Computed values

Formula & System & Functional & Result \\
\hline
Ce(C$_{2}$H$_{5}$NO$_{2}$)$_{2}$(OH)$_{2}$(H$_{2}$O)$_{4}$²⁺ (aq) & dodecahedral, singlet, ligand bound by 2 carboxyl O, protonated at amine N ×2; ligand, in any protonation state: glycinate & ωB97M-V/SMD//B3LYP-D4 with no outer waters & Ce charge in Knizia's intrinsic atomic orbital scheme 1.33 e; mean intrinsic atomic orbital charge per glycinate ligand 0.34 e; average IAO charge per water ligand 0.14 e; mean IAO partial charge on the OH ligands -0.29 e; q$_{IAO}$(most positive H) 0.429 e \\
aqueous [Ce(HSO4)(H2O)8]³⁺ & tricapped trigonal prismatic, singlet, ligand bound by 1 sulfuryl O, protonated at sulfuryl O; ligand, in any protonation state: sulfate & ωB97M-V/SMD//B3LYP-D4 with no outer waters & Ce charge in Knizia's intrinsic atomic orbital scheme 1.52 e; intrinsic atomic orbital charge on the hydrogen sulfate ligand -0.6 e; average IAO charge per water ligand 0.26 e; q$_{IAO}$(most positive H) 0.446 e \\